Calculated properties

1. NiTiSiO5 (space group P21/c, #14): r2SCAN+U density 3.98 g/cm³, energy relative to competing phases 27 meV atom⁻¹
2. Ag4Cu3F10 (space group Immm): r2SCAN+U formation energy from the elements -1.51 eV per atom
3. Tl3In2O5(OH)5(100) surface (space group Pm, #6): r2SCAN+rVV10 γ_surf 0.90 J/m²
4. Ba2Zn5Mn2As2Te4Se2 (space group P-4m2, #115): HSE06 hybrid DFT calculated Eg 1.31 eV
5. MgSc4ON4 (space group I4/m, #87): r2SCAN meta-GGA formation energy from the elements -2.28 eV per atom
6. LuTiO3 (space group Pnma, #62): r2SCAN+U net magnetic moment μ 0.20 Bohr magnetons per atom
7. LiAuTe (space group F-43m), (100) surface, another cut: r2SCAN+rVV10 γ_surf 0.85 J/m²
8. VMnSb (space group P4/nmm, #129): r2SCAN+rVV10 net magnetic moment μ 0.00 Bohr magnetons per atom